Calculated properties

| crystal | space group | system | functional | result |
|---|---|---|---|---|
| monoclinic ordered SnS1.25Te0.75 | Cm, No. 8 | - | PBEsol | electronic DOS in a window of about ±0.4 eV centered on the Fermi energy 0.268 states/eV per atom |
| CoNi3O4 | Cmmm | Fe substituting for Co, 1 in 4 | r2SCAN | electronic DOS in a window of about ±0.4 eV centered on the Fermi energy 0.150 states/eV per atom; spin polarisation of the electronic states near the Fermi level -98.51 %; net spin magnetization integrated over the cell 37 μ_B; maximum spin magnetic moment on a single atom 3.646 μ_B |
| LiC6 | P6/mmm | neutral Li vacancy, under -3% of biaxial strain in the (0001) plane, 42-atom cell | PBEsol | electronic DOS in a window of about ±0.4 eV centered on the Fermi energy 0.160 states/eV per atom |
| trigonal HfZr2CN2 | P3m1, No. 156 | - | LDA | electronic DOS in a window of about ±0.4 eV centered on the Fermi energy 0.292 states/eV per atom |
| rhombohedral HfZrCO | R3m, No. 160 | - | PBEsol | electronic DOS in a window of about ±0.4 eV centered on the Fermi energy 0.290 states/eV per atom |
| cubic ordered Mo0.5W0.5Co2 | F-43m, No. 216 | Mn_Co, 25% Mn doping | r2SCAN | electronic DOS in a window of about ±0.4 eV centered on the Fermi energy 1.011 states/eV per atom; spin polarisation of the electronic states near the Fermi level -17.95 %; net spin magnetization integrated over the cell 6.09 μ_B; maximum spin magnetic moment on a single atom 2.281 μ_B |
| TaSnS4 | - | 2D form | r2SCAN | electronic DOS in a window of about ±0.4 eV centered on the Fermi energy 0.336 states/eV per atom |
| monoclinic Zr4NbN5 | C2/m, No. 12 | O_N (next to 6 Zr), 20% O doping | WC | electronic DOS in a window of about ±0.4 eV centered on the Fermi energy 0.334 states/eV per atom |